First-principles data

Au4Ga2TiZn in P4/mmm, tetragonal | DFT-r2SCAN | magnetic moment per atom: 0.00 Bohr magnetons per atom
Ni2ZrTe2 in I-42d | DFT-r2SCAN | magnetic moment per atom: 0.00 Bohr magnetons per atom
Ir3Sn in Pm-3m, cubic | DFT-PBE | magnetic moment per atom: 0.00 Bohr magnetons per atom
KNiO in I4/mmm, tetragonal | DFT-r2SCAN | magnetic moment per atom: 0.33 Bohr magnetons per atom